DFT results

[PET-MAD-S 1.6 (machine-learned potential)] Li1 Na1 O4 V2 (P3̄m1), fixed NaLiNb₂O₄ cell: G_H = 75.87 GPa, polycrystalline Young's modulus (Hill) = 172.1 GPa, elastic stiffness constant C11 = 231.2 GPa, elastic stiffness constant C12 = 52.59 GPa, elastic stiffness constant C13 = -18.76 GPa, elastic stiffness constant C33 = 221.5 GPa
[GGA-PBE] Nd2 Tl3 Zn3 (Pmmm), +1.6% (010) biaxial strain: mean density of states in a window of roughly ±0.2 eV centred on E_F = 1.316 states/eV per atom, spin polarization near the Fermi level = 38.84 %, largest local magnetic moment (spin contribution) = 3.182 Bohr magnetons, energy relative to the unstrained structure = 1.870 meV per atom, mean in-plane stress σ_∥ (positive = tensile) = 0.607 GPa